* AlLaTe2 [Pm], -3.6% axial strain along [001] at fixed cross-section: DFT (LDA) energy relative to the unstrained cell 15.21 meV/atom, uniaxial stress, positive in tension -5.082 GPa
* chalcopyrite silver aluminum telluride, +1.6% biaxial (110) strain at constant perpendicular cell length: r²SCAN+D3(BJ) energy relative to the unstrained cell 5.214 meV/atom, mean in-plane stress, positive in tension 1.674 GPa
* Pt3Si3Ti2Zr [P3m1], +2% biaxial (0001) strain at constant perpendicular cell length: SCAN+rVV10 energy relative to the unstrained cell 17.64 meV/atom, mean in-plane stress, positive in tension 7.849 GPa
* Hf2PtS5Se [P3m1], +2% uniaxial strain along [1-100], other dimensions held: PET-MAD-S 1.6+D3(BJ) (machine-learned potential) energy relative to the unstrained cell 3.908 meV/atom, uniaxial stress, positive in tension 2.910 GPa
* rhombohedral double perovskite Ba2BiO6Sb, (0001)-plane biaxial strain: -2%: DFT (PBEsol) energy relative to the unstrained cell 8.437 meV/atom, mean in-plane stress, positive in tension -4.304 GPa
* AuCs3K2Sb2 [R-3m], (0001)-plane biaxial strain: -1.2%: PET-OMAD-S (machine-learned potential) energy relative to the unstrained cell 1.468 meV/atom, mean in-plane stress, positive in tension -0.511 GPa
* AgCdGeNaSe4 [I-4], uniaxial [100] strain of +0.5%: DFT (PBEsol) energy relative to the unstrained cell 0.048 meV/atom, uniaxial stress, positive in tension 0.115 GPa
* h-magnesium oxide, (11-20)-plane biaxial strain: -0.75%: rigid-ion Morse (force field) energy relative to the unstrained cell 0.554 meV/atom, mean in-plane stress, positive in tension -1.044 GPa
* Cu2SiS3 [Imm2], -1.5% biaxial strain in the (010) plane: r²SCAN+rVV10 energy relative to the unstrained cell 4.133 meV/atom, mean in-plane stress, positive in tension -2.595 GPa
* F2O6P2Ti [P-3m1], +1.5% biaxial (0001) strain at constant perpendicular cell length: rVV10 energy relative to the unstrained cell 4.692 meV/atom, mean in-plane stress, positive in tension 3.744 GPa
* Mg4ZnO5 [Immm], -2% biaxial strain in the (010) plane: DFT (r2SCAN) energy relative to the unstrained cell 8.820 meV/atom, mean in-plane stress, positive in tension -7.692 GPa
* In4As2NP [Cm], +1% uniaxial strain along [001]: MACE-MPA-0 (machine-learned potential) energy relative to the unstrained cell 0.533 meV/atom, uniaxial stress, positive in tension 0.699 GPa
* La2MgY [P4mm], (001)-plane biaxial strain: +1.6%: MACE-MPA-0 (machine-learned potential) energy relative to the unstrained cell 1.382 meV/atom, mean in-plane stress, positive in tension 0.444 GPa
* Mo3Nb4Pt [Pmmm], (001)-plane biaxial strain: +4.5%: MACE-MPA-0 (machine-learned potential) energy relative to the unstrained cell 62.30 meV/atom, mean in-plane stress, positive in tension 12.02 GPa
* Hf3Pt2SSe9 [P3m1], uniaxial [1-100] strain of +0.5%: r²SCAN+rVV10 energy relative to the unstrained cell 0.234 meV/atom, uniaxial stress, positive in tension 0.645 GPa
* Ba2PbSSe3Sn [Pm], +2% axial strain along [001] at fixed cross-section: DFT (PBEsol) energy relative to the unstrained cell 1.714 meV/atom, uniaxial stress, positive in tension 0.851 GPa
* H2ILa [R-3m], +1.5% shear, axes [11-20] and [1-100]: r²SCAN+D3(BJ) energy relative to the unstrained cell 0.544 meV/atom, shear stress 0.560 GPa
* RhVZn [P4/nmm], -3% biaxial (001) strain at constant perpendicular cell length: r²SCAN+D3(BJ)-ATM energy relative to the unstrained cell 37.52 meV/atom, mean in-plane stress, positive in tension -16.22 GPa
* In4N3As [P3m1], -3.6% uniaxial strain along [0001], other dimensions held: HISS energy relative to the unstrained cell 16.37 meV/atom, uniaxial stress, positive in tension -8.267 GPa
* CdPbSn2Te4 [P2/m], uniaxial [001] strain of -1.6%: hybrid DFT (HSE06) energy relative to the unstrained cell 1.227 meV/atom, uniaxial stress, positive in tension -0.761 GPa
* Sn6Si3Ge [R3m], -0.5% uniaxial strain along [11-20]: r²SCANh energy relative to the unstrained cell 0.257 meV/atom, uniaxial stress, positive in tension -0.561 GPa
* Rb2PdH6 [Fm-3m], +1.6% uniaxial strain along [110], other dimensions held: DFT (r2SCAN) energy relative to the unstrained cell 0.339 meV/atom, uniaxial stress, positive in tension 0.390 GPa
* NiMoO3 [R-3], +2% biaxial strain in the (0001) plane: PET-OMat-S (machine-learned potential) (remark: doubtful: it relaxed to a cell whose proportions differ from the given one's by over 8%) energy relative to the unstrained cell 7.148 meV/atom, mean in-plane stress, positive in tension 5.007 GPa
* cadmium germanium phosphide chalcopyrite, +1% biaxial (001) strain at constant perpendicular cell length: DFT (PBEsol) energy relative to the unstrained cell 2.230 meV/atom, mean in-plane stress, positive in tension 1.579 GPa